crystal	symmetry	theory	result
KHfF5	Immm	r2SCAN + spin-orbit coupling	valence spin splitting 0.00 meV; valence spin splitting coefficient α 0.00 eV Å; conduction spin splitting 0.00 meV; conduction spin splitting coefficient α 0.00 eV Å
Zn3GeTe2F6	C2	r2SCAN + spin-orbit coupling	valence spin splitting 7 meV; valence spin splitting coefficient α 0.30 eV Å; conduction spin splitting 0.00 meV
USe2O7	P-1	r2SCAN + spin-orbit coupling	valence spin splitting 0.00 meV; valence spin splitting coefficient α 0.00 eV Å; conduction spin splitting 0.00 meV; conduction spin splitting coefficient α 0.00 eV Å
RbK2Al3F12	R-3m	r2SCAN + spin-orbit coupling	valence spin splitting 0.00 meV; valence spin splitting coefficient α 0.00 eV Å; conduction spin splitting 0.00 meV; conduction spin splitting coefficient α 0.00 eV Å
Rb2PbCl4F2	C2/m	r2SCAN + spin-orbit coupling	valence spin splitting 0.00 meV; valence spin splitting coefficient α 0.00 eV Å; conduction spin splitting 0.00 meV; conduction spin splitting coefficient α 0.00 eV Å
CaSn(CO3)2	R-3	r2SCAN + spin-orbit coupling	valence spin splitting 0.00 meV; valence spin splitting coefficient α 0.00 eV Å; conduction spin splitting 0.00 meV; conduction spin splitting coefficient α 0.00 eV Å
Ba6ZrO8	Fm-3m	r2SCAN + spin-orbit coupling	valence spin splitting 0.00 meV; valence spin splitting coefficient α 0.00 eV Å; conduction spin splitting 0.00 meV; conduction spin splitting coefficient α 0.00 eV Å
Na2NiTeO6	P-31c	r2SCAN + spin-orbit coupling	valence spin splitting 0.00 meV; valence spin splitting coefficient α 0.00 eV Å; conduction spin splitting 0.00 meV; conduction spin splitting coefficient α 0.00 eV Å
FrPH4	Cmcm	r2SCAN + spin-orbit coupling	valence spin splitting 0.00 meV; valence spin splitting coefficient α 0.00 eV Å; conduction spin splitting 0.00 meV; conduction spin splitting coefficient α 0.00 eV Å
Cs2LaLuS4	P-3m1	r2SCAN + spin-orbit coupling	valence spin splitting 0.00 meV; valence spin splitting coefficient α 0.00 eV Å; conduction spin splitting 0.00 meV; conduction spin splitting coefficient α 0.00 eV Å
K2SbB3O8	P21/c	r2SCAN + spin-orbit coupling	valence spin splitting 0.00 meV; valence spin splitting coefficient α 0.00 eV Å; conduction spin splitting 0.00 meV; conduction spin splitting coefficient α 0.00 eV Å
Na3RhF6	P21/c	r2SCAN + spin-orbit coupling	valence spin splitting 0.00 meV; valence spin splitting coefficient α 0.00 eV Å; conduction spin splitting 0.00 meV; conduction spin splitting coefficient α 0.00 eV Å
RbTl2BrF2	P21/m	r2SCAN + spin-orbit coupling	valence spin splitting 0.00 meV; valence spin splitting coefficient α 0.00 eV Å; conduction spin splitting 0.00 meV; conduction spin splitting coefficient α 0.00 eV Å
CaVSbO6	P-31c	r2SCAN + spin-orbit coupling	valence spin splitting 0.00 meV; valence spin splitting coefficient α 0.00 eV Å; conduction spin splitting 0.00 meV; conduction spin splitting coefficient α 0.00 eV Å
C16H18N4Na2O12V2	P-1	r2SCAN + spin-orbit coupling	valence spin splitting 0.00 meV; valence spin splitting coefficient α 0.00 eV Å; conduction spin splitting 0.00 meV; conduction spin splitting coefficient α 0.00 eV Å
(N2H6)2(N2H5)2(P6O18)	P-1	r2SCAN + spin-orbit coupling	valence spin splitting 0.00 meV; valence spin splitting coefficient α 0.00 eV Å; conduction spin splitting 0.00 meV; conduction spin splitting coefficient α 0.00 eV Å
Rb2(PF6)Cl	C2/m	r2SCAN + spin-orbit coupling	valence spin splitting 0.00 meV; valence spin splitting coefficient α 0.00 eV Å; conduction spin splitting 0.00 meV; conduction spin splitting coefficient α 0.00 eV Å
V3O7(OH)	P21/m	r2SCAN + spin-orbit coupling	valence spin splitting 0.00 meV; valence spin splitting coefficient α 0.00 eV Å; conduction spin splitting 0.00 meV; conduction spin splitting coefficient α 0.00 eV Å
ordered Sr0.5Ca0.5UO4	R-3m	r2SCAN + spin-orbit coupling	valence spin splitting 0.00 meV; valence spin splitting coefficient α 0.00 eV Å; conduction spin splitting 0.00 meV; conduction spin splitting coefficient α 0.00 eV Å
K2RhAgH6	P-3m1	r2SCAN + spin-orbit coupling	valence spin splitting 0.00 meV; valence spin splitting coefficient α 0.00 eV Å; conduction spin splitting 0.00 meV; conduction spin splitting coefficient α 0.00 eV Å
C10H12N4O5	P-1	r2SCAN + spin-orbit coupling	valence spin splitting 0.00 meV; valence spin splitting coefficient α 0.00 eV Å; conduction spin splitting 0.00 meV; conduction spin splitting coefficient α 0.00 eV Å
ScPSe2S2	P-1	r2SCAN + spin-orbit coupling	valence spin splitting 0.00 meV; valence spin splitting coefficient α 0.00 eV Å; conduction spin splitting 0.00 meV; conduction spin splitting coefficient α 0.00 eV Å
Cs2BaPbF6	Fm-3m	r2SCAN + spin-orbit coupling	valence spin splitting 0.00 meV; valence spin splitting coefficient α 0.00 eV Å; conduction spin splitting 0.00 meV; conduction spin splitting coefficient α 0.00 eV Å
Bi2Mg4O9	P-3c1	r2SCAN + spin-orbit coupling	valence spin splitting 0.00 meV; valence spin splitting coefficient α 0.00 eV Å; conduction spin splitting 0.00 meV; conduction spin splitting coefficient α 0.00 eV Å